Calculated properties

CuZnSn2O6 in R3 / SevenNet-l3i5 (machine-learned potential) (remark: doubtful: the cell is unstable against strain in DFT) / elastic constant C11: 235.9 GPa / elastic constant C12: 156.9 GPa / elastic constant C13: 92.41 GPa / elastic constant C33: 186.8 GPa / elastic constant C44: -18.29 GPa
WHfS3Se in P3m1 / MS2 / density of states N(E) averaged over approximately E_F ± 0.2 eV: 0.248 states/eV per atom
trigonal TaSi2C3 in P3m1, #156, uniaxial strain ∥ [0001]: +2%, transverse dimensions constant / DFT-HSE06 / wavenumber of the lowest-lying optical phonon at the Brillouin zone centre (negative if imaginary): 67.03 cm^-1
tetragonal manganese mononitride, uniaxial strain ε = -1.5% along [110] / DFT-PBEsol / density of states N(E) averaged over approximately E_F ± 0.4 eV: 0.559 states/eV per atom / highest Γ-point phonon frequency of the simulation cell: 500.2 cm^-1 / largest atomic spin magnetic moment: 2.739 μB / strain-induced change in total energy: 2.383 meV/atom / applied uniaxial stress (σ > 0 for tension): -6.297 GPa [observed: unstrained MnN (θ, tetragonally distorted rocksalt, I4/mmm): ordered moment 3.3 μB (for Mn, 298 K, neutron powder diffraction)]